strontium aluminum oxide (SrAl₄O₇) (space group C2/c); a fit to the RPA's screening (on r2SCAN's bands); inverse range of the screening: 1.36 Å⁻¹